First-principles data

compound, case, theory, remark, electronic energy of the product complex relative to the isolated reactants [kJ/mol]
"silicon–silicon bond cleavage of SiH3–SiH3 by F⁻ in water, modelling silicon", "plus 4 explicit H2O, etchant conc. 1 M, proceeding associatively", ωB97M-V/SMD//B3LYP-D4, this method missed its lab check, -95.3